4H-SiC, pair made of titanium at the silicon position and interstitial hydrogen, 4H polytype, charge 0, spin 1/2, on the quasi-cubic site of Si, about Cs symmetry, nucleus: Si with 4 C at 1.83 to 1.90 Å, 3.16 Å from the atom with the most spin, mean of 2 alike by HSE06 (remark: this charge is never the stable one) -> spin density integrated over the atom's Voronoi cell 0.004 electrons, l = 0 projected spin population in the atom's PAW sphere 0.001 electrons, atomic p spin population ρp (PAW sphere) 0.002 electrons
monoclinic HfO2, pair made of fluorine at the oxygen position and niobium at the hafnium position, charge +1, spin 1/2, on the O site with 3 Hf at a mean 2.08 Å, about C1 symmetry, nucleus: Hf with 7 O at 2.04 to 2.28 Å, 3.47 Å from the atom with the most spin by r2SCAN on HSE06 geometries -> spin density integrated over the atom's Voronoi cell 0.004 electrons